amorphous HfO2 with 6.7 OH per nm², band of the O-H stretch of OH bonded to two Hf (one mode per cell) at the reacting site before the step O-H* + HfCl4 → O-HfCl3* + HCl, 1.2 nm² cell by PBEsol (remark: not checked against measurements; one small patch, and a learned potential made the glass) => infrared intensity (per cell, field normal to the surface) 46 km/mol
Q³ α-cristobalite SiO<sub>2</sub>(101) surface (4.9 SiOH nm⁻²), band of the O-H stretch of OH bonded to Y (one mode per cell) at the reacting site before the step Y-O-H* + HfCl4 → Y-O-HfCl3* + HCl (earlier: YCp3 binds at O-H and loses Cp as CpH, then H2O replaces the grafted group's Cp with OH, releasing CpH (twice)), cell area 1.6 nm² by PBEsol (remark: not checked against measurements; one OH had gained or lost an atom beforehand, which the equation doesn't show) => infrared intensity (per cell, field normal to the surface) 86 km/mol
hydroxylated α-Al<sub>2</sub>O<sub>3</sub>(0001) slab bearing 15.3 bridging OH per square nanometer of surface, band of the twist of CH2 bonded to two C (the lower in wavenumber of 2 such; one mode per cell) at the reacting site after the step Ru(chd)(CO)3 → Ru(chd)(CO)2* + CO (chd = 1,3-cyclohexadiene), cell area 1.4 nm² by r2SCAN+rVV10 (remark: not checked against measurements; the product may have lower forms) => infrared intensity (per cell, field normal to the surface) 3.1 km/mol
(0001)-oriented β-Si<sub>3</sub>N<sub>4</sub> with 6.0 NH<sub>2</sub> and 6.0 NH surface species per nm², band of the bend of NH bonded to two Si (the higher in wavenumber of 2 such; 3 modes per cell) at the reacting site before the step N-H* + HfI4 → N-HfI3* + HI, cell area 1.5 nm² by PBEsol (remark: not checked against measurements; rough, from few k-points) => infrared intensity (per cell, summed over both in-plane directions) 710 km/mol
amorphous InGaZnO4 with 6.9 OH per nm², band of the symmetric Si-H stretch of SiH2 bonded to two O (one mode per cell) at the reacting site after the step O-SiH3* + H2O → O-SiH2(OH)* + H2 (earlier: SiH3(NiPr2) binds at O-H and loses NiPr2 as HNiPr2), 1.2 nm² cell by rev-vdW-DF2 (remark: not checked against measurements; one small patch, and a learned potential made the glass; the product may have lower forms) => infrared intensity (per cell, field normal to the surface) 2.3 km/mol
H/Ge(100)-(2×1) at 1 ML coverage (one H on each dimerized Ge), band of the skeletal bend at N bonded to two C and Ge (mixed with the skeletal bend at Ge bonded to three Ge and N; the higher in wavenumber of 2 such; one mode per cell) at the reacting site after the step Ge-H* + Hf(NEtMe)4 → Ge-NEtMe* + HfH(NEtMe)3, cell area 1.3 nm² by PBEsol (remark: not checked against measurements; the product may have lower forms) => infrared intensity (per cell, field normal to the surface) 0.0 km/mol
H/Si(100)-(2×1) at 1 ML coverage (one H on each dimerized Si), band of the Si-H stretch of SiH bonded to three Si (the higher in wavenumber of 2 such; one mode per cell) at the reacting site after the step Si-H* + Hf(MeCp)2Me(OMe) → Si-Hf(MeCp)2(OMe)* + CH4, cell area 1.2 nm² by rev-vdW-DF2 (remark: not checked against measurements; the product may have lower forms) => infrared intensity (per cell, field normal to the surface) 9.0 km/mol
Ru(0001) surface with a (2×2) overlayer of O in hcp hollows at 0.25 ML coverage, band of the umbrella of CH3 bonded to C (mixed with the scissor of CH2 bonded to C and two Ru; 2 modes per cell) at the reacting site after the step ZnEt2 → ZnEt* + Et*, cell area 1.0 nm² by rev-vdW-DF2 (remark: not checked against measurements; the product may have lower forms) => infrared intensity (per cell, field normal to the surface) 3.0 km/mol
bare rhodium (111) substrate, band of the bend of SiH bonded to three Rh (2 modes per cell) at the reacting site after the step SiH2Cl* → SiH2* + Cl* (earlier: SiH2Cl2 dissociates at its bond to Cl), cell area 1.0 nm² by PBEsol (remark: not checked against measurements; the product may have lower forms) => infrared intensity (per cell, field normal to the surface) 0.4 km/mol